Calculated properties

We ran r2SCAN+SOC on VFe<sub>3</sub> (space group Pm-3m, No. 221) (remark: doubtful) and found that its DOS within ~0.2 eV of E<sub>F</sub> is 0.953 states/eV per atom, its max. atomic spin moment m<sub>s</sub> is 2.375 μB and its highest atom-resolved orbital moment m<sub>L</sub> in absolute value is 0.070 μB. When NbV<sub>2</sub>Se<sub>4</sub>Te<sub>2</sub> (space group P3m1, No. 156) (ferromagnetic configuration) is calculated with MS-B86bl, the DOS within ~0.2 eV of E<sub>F</sub> is 0.455 states/eV per atom, the spin polarization around the Fermi energy is 12.69 % and the max. atomic spin moment m<sub>s</sub> is 1.166 μB. We ran DFT-HSE06 on Sn<sub>2</sub>BAs (space group Cmcm, No. 63) and found that its DOS within ~0.2 eV of E<sub>F</sub> is 0.386 states/eV per atom. When Hg<sub>7</sub>Al (space group Fm-3m, No. 225) is calculated with DFT (LDA), the DOS within ~0.2 eV of E<sub>F</sub> is 0.291 states/eV per atom. We ran WC on Sc<sub>4</sub>RhNi<sub>2</sub>Zn (space group R-3m, No. 166) and found that its DOS within ~0.2 eV of E<sub>F</sub> is 0.650 states/eV per atom. When SnSTe (space group P2/m, No. 10) is calculated with DFT-r2SCAN, the DOS within ~0.2 eV of E<sub>F</sub> is 0.151 states/eV per atom. When CoCuAl<sub>2</sub> (space group P4/mmm, No. 123) is calculated with optB86b-vdW+SOC, the DOS within ~0.2 eV of E<sub>F</sub> is 0.432 states/eV per atom, the max. atomic spin moment m<sub>s</sub> is 0.401 μB and the highest atom-resolved orbital moment m<sub>L</sub> in absolute value is 0.018 μB. When Hf<sub>2</sub>ZrGe<sub>2</sub> (space group P4/mbm, No. 127) is calculated with SG4, the DOS within ~0.2 eV of E<sub>F</sub> is 0.714 states/eV per atom. When Ni<sub>4</sub>Au<sub>3</sub> (space group I4/mmm, No. 139) is calculated with DFT-r2SCAN, the DOS within ~0.2 eV of E<sub>F</sub> is 0.782 states/eV per atom, the spin polarization around the Fermi energy is -59.89 % and the max. atomic spin moment m<sub>s</sub> is 0.750 μB. When La<sub>5</sub>Ag<sub>4</sub>Sn (space group P4/mmm, No. 123) is calculated with OFR2, the DOS within ~0.2 eV of E<sub>F</sub> is 1.040 states/eV per atom. When AuRh<sub>7</sub> (space group Fm-3m, No. 225) (-1.2% axial strain in the [110] direction) is calculated with DFT (LDA), the DOS within ~0.2 eV of E<sub>F</sub> is 1.667 states/eV per atom. We ran DFT-r2SCAN on Nb<sub>2</sub>WCo<sub>4</sub>Ag (space group Pmmm, No. 47) (+3% [100] uniaxial strain, lateral dimensions fixed) and found that its DOS within ~0.2 eV of E<sub>F</sub> is 0.865 states/eV per atom, its energy relative to the unstrained structure is 10.67 meV atom⁻¹ and its applied uniaxial stress (σ > 0 for tension) is 8.685 GPa. We ran HSE12s on Mn<sub>3</sub>Co<sub>3</sub>Ni<sub>2</sub> (space group Immm, No. 71) (biaxially strained by +3% in the (100) plane, cell otherwise fixed) and found that its DOS within ~0.2 eV of E<sub>F</sub> is 0.571 states/eV per atom, its spin polarization around the Fermi energy is -62.60 % and its max. atomic spin moment m<sub>s</sub> is 3.947 μB. When LaBiS (space group P4/nmm, No. 129) (biaxially strained by -2.4% in the (001) plane, cell otherwise fixed) is calculated with vdW-DF-cx (remark: doubtful: the k-mesh, or the interpolation on it, may be too coarse), the DOS within ~0.2 eV of E<sub>F</sub> is 0.107 states/eV per atom. We ran DFT-PBEsol on Ir3Pt2Al5 (space group P4/mmm) (-1% biaxial strain in the (001) plane) and found that its DOS within ~0.2 eV of E<sub>F</sub> is 0.248 states/eV per atom, its energy relative to the unstrained structure is 2.396 meV atom⁻¹ and its mean in-plane stress σ<sub>∥</sub> (positive = tensile) is -2.712 GPa. When Mg<sub>5</sub>Zr<sub>3</sub> (space group I4/mmm, No. 139) is calculated with DFT-PBEsol, the DOS within ~0.2 eV of E<sub>F</sub> is 1.001 states/eV per atom. When Co<sub>5</sub>Ni<sub>3</sub>Pt<sub>2</sub> (space group Amm2, No. 38) ([010], [001] shear strain component = +2.25%) is calculated with DFT-PBEsol, the DOS within ~0.2 eV of E<sub>F</sub> is 1.025 states/eV per atom, the spin polarization around the Fermi energy is -67.78 %, the max. atomic spin moment m<sub>s</sub> is 1.812 μB, the energy relative to the unstrained structure is 2.011 meV atom⁻¹ and the shear stress component is 2.480 GPa. When Pd<sub>3</sub>Se<sub>2</sub> (space group Cmcm, No. 63) is calculated with WC, the DOS within ~0.2 eV of E<sub>F</sub> is 0.596 states/eV per atom. When CrRh (space group Pmma) is calculated with DFT-PBEsol, the DOS within ~0.2 eV of E<sub>F</sub> is 1.008 states/eV per atom and the Fermi-surface average of v<sub>F</sub> is 3.484 10⁵ m/s. We ran DFT-r2SCAN on LaCu<sub>3</sub>Sb<sub>2</sub> (space group P-3m1, No. 164) and found that its DOS within ~0.2 eV of E<sub>F</sub> is 0.094 states/eV per atom. When ordered Ta<sub>0.5</sub>Nb<sub>0.5</sub>N (space group P-3m1, No. 164) (biaxially strained by +1.5% in the (11-20) plane, cell otherwise fixed) is calculated with MS-B86bl, the DOS within ~0.2 eV of E<sub>F</sub> is 0.249 states/eV per atom, the energy relative to the unstrained structure is 10.96 meV atom⁻¹ and the mean in-plane stress σ<sub>∥</sub> (positive = tensile) is 11.19 GPa. We ran DFT-r2SCAN on Co<sub>4</sub>Au<sub>5</sub>In (space group P4/mmm, No. 123) (in the Co<sub>4</sub>Pt<sub>5</sub>In lattice) and found that its DOS within ~0.2 eV of E<sub>F</sub> is 0.516 states/eV per atom, its spin polarization around the Fermi energy is -49.65 % and its max. atomic spin moment m<sub>s</sub> is 1.991 μB. When Sn<sub>3</sub>S<sub>2</sub>Te<sub>4</sub> (space group P3m1, No. 156) (+4.5% axial strain in the [11-20] direction) is calculated with HSE06+D3(BJ), the DOS within ~0.2 eV of E<sub>F</sub> is 0.306 states/eV per atom. We ran DFT-HSE06 on Sc<sub>3</sub>O (space group P6<sub>3</sub>/mcm, No. 193) and found that its DOS within ~0.2 eV of E<sub>F</sub> is 0.602 states/eV per atom, its G<sub>Hill</sub> is 57.70 GPa, its E<sub>VRH</sub> is 142.0 GPa, its stiffness matrix element C11 is 156.8 GPa, its stiffness matrix element C12 is 68.07 GPa and its stiffness matrix element C13 is 32.70 GPa.